Simulation summary

## m-hafnium oxide, interstitial H, charge 0, spin 1/2, about C1 symmetry, nucleus: O with 3 Hf at 2.04 to 2.14 Å and 1 H at 2.20 Å, 2.2 Å from the atom with the most spin
HSE06 results
remark: this charge is never the stable one; the sign means little, as η is near 1
quadrupole coupling eQVzz/h of ¹⁷O: -0.68 MHz
field-gradient asymmetry η: 0.99

## low quartz (silica), O–Ge defect pair (Oᵢ–Ge_Si), charge -1, spin 1/2, about C1 symmetry, nucleus: O with 1 Si at 1.60 Å and 1 Ge at 1.76 Å, 2.65 Å from the atom with the most spin
r2SCAN on HSE06 geometries results
quadrupole coupling eQVzz/h of ¹⁷O: -6.26 MHz
net spin on the atom (in its Voronoi cell): -0.004 electrons